{"formula": "C4H12Cl2CoN20", "sg": "P4nc", "case": "at 4 GPa", "xc": "HSE06", "directionally averaged hole effective mass (harmonic mean) [mₑ]": 1.130, "maximum local spin moment [μ_B]": 0.898}
{"formula": "CdF₄H₂", "sg": "C2/m, monoclinic", "xc": "PET-OMAD-S (machine-learned potential)", "atomic volume [Å^3/atom]": 10.7}
{"formula": "C₈H₆IN", "sg": "P1̄, triclinic", "xc": "GLLB-SC", "directionally averaged hole effective mass (harmonic mean) [mₑ]": 2.068}
{"formula": "AgI₄Li₃", "sg": "Amm2, orthorhombic", "xc": "PET-OMat-S (machine-learned potential)", "remark": "without LO-TO splitting", "highest phonon wavenumber at q = 0 (without LO–TO splitting) [cm⁻¹]": 304}
{"formula": "CCoCrFeY", "sg": "Pmmm, orthorhombic", "xc": "optPBE-vdW", "remark": "doubtful: it includes the strain energy of another functional's geometry", "E_form [eV atom⁻¹]": 0.01}
{"formula": "Co₄FeGa₃", "sg": "Pmmm, orthorhombic", "xc": "PBEsol+DMFT", "largest long-lived d-shell local moment in the paramagnetic state [μ_B]": 2.571, "largest instantaneous d-electron local moment [μ_B]": 2.774}
{"formula": "Ni₃PtSr₂", "sg": "R3̄m, rhombohedral", "xc": "HSE06", "atomic volume [Å^3/atom]": 17.6}
{"formula": "Sn₄Zr₅", "sg": "P6₃/mcm, hexagonal", "xc": "optB88-vdW", "theoretical band-gap energy [eV]": 0.00}
{"formula": "GaPtTi₄", "sg": "I422, tetragonal", "case": "(110) biaxial strain, ε = +1.6%", "xc": "MGGAC", "average DOS within approximately ±0.2 eV of the Fermi level [states/eV per atom]": 1.188}
{"formula": "Sc₈Se₃Te", "sg": "I4mm, tetragonal", "case": "fixed Sc₈TeS₃ cell", "xc": "PBEsol", "average DOS within approximately ±0.4 eV of the Fermi level [states/eV per atom]": 0.879}
{"formula": "BCaCuNi₃", "sg": "P6/mmm, hexagonal", "xc": "r2SCAN", "atomic volume [Å^3/atom]": 12.5}
{"formula": "MgLuCu2", "sg": "Amm2", "xc": "PBEsol", "average DOS within approximately ±0.2 eV of the Fermi level [states/eV per atom]": 0.579, "average v_F [10⁵ m/s]": 4.867, "shear modulus (VRH average) [GPa]": 30.12, "Young's modulus (Voigt–Reuss–Hill average) [GPa]": 79.63, "energy relative to the Fm3̄m phase [meV per atom]": 23.47, "Hill-averaged Poisson ratio": 0.322}
{"formula": "Br₆C₁₈", "sg": "Fdd2, orthorhombic", "xc": "r2SCAN+D3(BJ)-ATM", "theoretical minimum vertical band gap [eV]": 1.734}
{"formula": "Sb₂Sn₂Te₅", "sg": "P3̄m1, trigonal", "xc": "r2SCAN+rVV10", "theoretical minimum vertical band gap [eV]": 0.386}
{"formula": "MgZrNi4", "sg": "F-43m", "xc": "LDA", "average DOS within approximately ±0.2 eV of the Fermi level [states/eV per atom]": 0.559}
{"formula": "Bi₂O₇Sr₂", "sg": "C2/m, monoclinic", "xc": "r2SCAN", "atomic volume [Å^3/atom]": 19.5}
{"formula": "C₄MoSi₂Zr", "sg": "P3m1, trigonal", "xc": "PET-OMat-S (machine-learned potential)", "lowest zone-centre optic mode frequency (negative when imaginary) [cm⁻¹]": 19.92}
{"formula": "S₂Se₄TaTi₂", "sg": "P3m1, trigonal", "case": "fixed Ti₂VS₂Se₄ cell", "xc": "OFR2", "average DOS within approximately ±0.2 eV of the Fermi level [states/eV per atom]": 0.354}
{"formula": "AgCuIr₈", "sg": "P4/m, tetragonal", "xc": "HSE06", "theoretical band-gap energy [eV]": 0.00}
{"formula": "As₃Ge₂PZn₂", "sg": "C2, monoclinic", "xc": "SevenNet-l3i5 (machine-learned potential)", "shear modulus (VRH average) [GPa]": 23.90, "Young's modulus (Voigt–Reuss–Hill average) [GPa]": 63.93, "Hill-averaged Poisson ratio": 0.337, "longitudinal wave velocity of the polycrystalline aggregate [km s⁻¹]": 4.477, "transverse elastic wave velocity in the polycrystal [km s⁻¹]": 2.219, "Debye temperature (elastic) [K]": 261.7}
{"formula": "Pd₄Sb₄Zr₃", "sg": "I4̄2m, tetragonal", "xc": "PBEsol", "E_form [eV atom⁻¹]": -0.77}
{"formula": "AuBi₄CuIn₂", "sg": "P3m1, trigonal", "case": "(0001) biaxial strain, ε = +0.5%", "xc": "r2SCAN", "atomic volume [Å^3/atom]": 27.6}
{"formula": "Cd₃S₂Se", "sg": "C2/c, monoclinic", "xc": "GAM", "E_form [eV atom⁻¹]": -0.35}
{"formula": "AsLiMnO", "sg": "Pmma, orthorhombic", "xc": "r2SCAN", "average DOS within approximately ±0.4 eV of the Fermi level [states/eV per atom]": 0.087, "maximum local spin moment [μ_B]": 3.085}
{"formula": "CdF₆Pt", "sg": "P3̄1c, trigonal", "xc": "SevenNet-0 (machine-learned potential)", "lowest zone-centre optic mode frequency (negative when imaginary) [cm⁻¹]": 58.17}
{"formula": "Cs2Cu2ZrTe4", "sg": "C222", "case": "-0.75% biaxial strain in the (001) plane", "xc": "HSE06", "theoretical minimum vertical band gap [eV]": 2.403, "E(ε) − E(0) [meV per atom]": 0.774, "half-trace of the in-plane stress tensor (compression negative) [GPa]": -0.343}
{"formula": "CdMgPbS₄Zn", "sg": "I4̄, tetragonal", "xc": "PBEsol", "atomic volume [Å^3/atom]": 24.6}
{"formula": "TaNiGa", "sg": "P-62m", "xc": "r2SCAN", "E_form [eV atom⁻¹]": -0.35}
{"formula": "CuNi₅", "sg": "P6̄m2, hexagonal", "case": "(0001) biaxial strain, ε = +0.75%", "xc": "PBEsol", "atomic volume [Å^3/atom]": 10.7}
{"formula": "Gd₃MgO", "sg": "R3̄m, rhombohedral", "xc": "r2SCAN", "E_form [eV atom⁻¹]": -1.24}
{"formula": "Cl₆HfKRb", "sg": "I4̄, tetragonal", "xc": "PBEsol", "remark": "doubtful", "directionally averaged hole effective mass (harmonic mean) [mₑ]": 2.158}
{"formula": "GaPd₆Zr", "sg": "Amm2, orthorhombic", "case": "(001) biaxial strain, ε = +1.5%", "xc": "PET-OMAD-S (machine-learned potential)", "E(ε) − E(0) [meV per atom]": 6.319, "half-trace of the in-plane stress tensor (compression negative) [GPa]": 4.402}